Simulation summary

Compound, Symmetry, Method, Result
Sc2FeAl, P4/mmm, r2SCAN, max. atomic-sphere spin moment m_s 2.35 Bohr magnetons
TiRhF6, "P-1, #2", r2SCAN+U, max. atomic-sphere spin moment m_s 0.69 Bohr magnetons
CrSc2Tl3S6, "C2/m, #12", r2SCAN, max. atomic-sphere spin moment m_s 2.80 Bohr magnetons
InAuTi2, "Pmmn, #59", r2SCAN, max. atomic-sphere spin moment m_s 1.11 Bohr magnetons; energy of the lowest competing magnetic order relative to the lowest altermagnetic order -58 meV per magnetic atom